Crystal & Symmetry & Case & Method & Remark & Result \\
\hline
RuO2(001) slab & P42/mnm, tetragonal & 7.7 Å thick film & r2SCAN+rVV10 & doubtful: it includes the strain energy of another functional's geometry & specific surface energy 2.30 J/m2 \\
MnP-type PdSn & - & - & rev-vdW-DF2 & - & electronic DOS in a window of about ±0.2 eV centered on the Fermi energy 0.257 states/eV per atom \\
Ga4C & R-3m & neutral C vacancy (4-fold site), 30-atom cell & DFT-PBE & doubtful: a label or description may not fit the structure that was computed & mean radial displacement of the defect's first coordination shell (positive outward) 1.141 Å \\
KC & Immm & (100) surface, 9.3 Å film & HSE03 & - & calculated E_gap 3.57 eV \\